Simulation summary

compound & symmetry & theory & result \\
\hline
Cu1 Ru7 & No. 35 & DFT (r2SCAN) & density ρ 12.01 g/cm3; average distance from each atom to its closest neighbor 2.615 Å; lattice constant a 5.359 Å; lattice parameter b 8.546 Å; lattice parameter c 4.657 Å; average distance from the Cu site to its 12 nearest neighbors 2.665 Å \\
Ga1 Ge1 Mg2 & No. 38 & DFT (r2SCAN) & density ρ 4.026 g/cm3; average distance from each atom to its closest neighbor 2.623 Å; lattice constant a 3.982 Å; lattice parameter b 4.125 Å; lattice parameter c 9.590 Å; average distance from the Mg site to its 7 nearest neighbors 2.889 Å \\
Cu1 Ga1 Hg2 Te4 & No. 8 & DFT (r2SCAN) & density ρ 6.950 g/cm3; average distance from each atom to its closest neighbor 2.654 Å; lattice constant a 16.54 Å; lattice parameter b 4.433 Å; lattice parameter c 7.643 Å; lattice parameter β (conventional cell) 117.0 degrees \\
Br2 F2 Pt1 & No. 65 & rVV10 & density ρ 6.793 g/cm3; average distance from each atom to its closest neighbor 2.206 Å; lattice constant a 7.117 Å; lattice parameter b 7.268 Å; lattice parameter c 3.713 Å; avg. 1NN shell distance (F site) 1.996 Å \\
RbK2YI6 & R-3 & hybrid DFT (HSE06) & density ρ 3.320 g/cm3; average distance from each atom to its closest neighbor 3.206 Å; lattice constant a 9.020 Å; lattice parameter c 21.60 Å; mean separation ⟨d⟩ between rubidium and its 6 closest neighbors 3.685 Å; mean separation ⟨d⟩ between potassium and its 6 closest neighbors 3.608 Å \\
Ba2 Cu3 S5 & No. 65 & DFT-PBEsol & density ρ 4.512 g/cm3; average distance from each atom to its closest neighbor 2.412 Å; lattice constant a 4.582 Å; lattice parameter b 23.40 Å; lattice parameter c 4.294 Å; avg. 1NN shell distance (S site) 2.285 Å \\
Ag1 Cu1 O6 V2 & No. 146 & DFT (r2SCAN) & density ρ 5.667 g/cm3; average distance from each atom to its closest neighbor 1.837 Å; lattice constant a 5.010 Å; lattice parameter c 14.94 Å; mean separation ⟨d⟩ between copper and its 6 closest neighbors 2.204 Å; mean separation ⟨d⟩ between silver and its 6 closest neighbors 2.352 Å \\
As1 O6 Sb1 Sr1 & No. 149 & DFT (r2SCAN) & density ρ 5.195 g/cm3; average distance from each atom to its closest neighbor 1.940 Å; lattice constant a 5.088 Å; lattice parameter c 5.421 Å; average distance from the Sr site to its 6 nearest neighbors 2.537 Å \\